Simulation summary

beta-trisilicon tetranitride (P6_3/m), biaxial ε∥ = +1.2%, (0001) plane
functional: non-SCC DFTB (tight binding)
minimum optical phonon frequency ω_min at the Γ point (imaginary modes negative): 142.7 cm⁻¹

tungsten tetraboride (WB4) (Immm), biaxial ε∥ = -1.5%, (001) plane
functional: MACE-MPA-0 (machine-learned potential)
minimum optical phonon frequency ω_min at the Γ point (imaginary modes negative): 246.9 cm⁻¹

SnSi5C6 (P3m1), 1.5 GPa
functional: GFN1-xTB (tight binding)
minimum optical phonon frequency ω_min at the Γ point (imaginary modes negative): 79.93 cm⁻¹

L10 platinum manganese
functional: PBEsol
remark: not the ground state
minimum optical phonon frequency ω_min at the Γ point (imaginary modes negative): 181.6 cm⁻¹